Calculated properties

formula & symmetry & method & permittivity at 633 nm (ε1) & permittivity at 633 nm (ε2) \\
\hline
CaBe2Ge2-type Ni$_2$P$_2$Th & - & r2SCAN & 6.3 & 21 \\
AlNi$_2$Ta & P6$_3$/mmc & r2SCAN & 21 & 17 \\
Ba$_2$GaPd$_2$ & Immm & r2SCAN & -1.5 & 13 \\
AuCaIn & P$\bar{6}$2m & r2SCAN & -11 & 19 \\